DFT results

## orthorhombic MoNi₂Si₃ [Pmc2₁, #26], vanadium incorporated on the Mo sublattice, 1 in 4
r²SCAN+rVV10 results
substitution energy E_sub: 0.13 eV

## BiInS3 [Pnma], As substituting for Bi, 1 in 8
PET-OMAD-S (machine-learned potential) results
substitution energy E_sub: 0.73 eV